Task: estimate the AM05 result for a CdMg₂S₅Zn₂(100) slab (space group #119) (7.8 Å film).
Answer: electron affinity (EA) 3.23 eV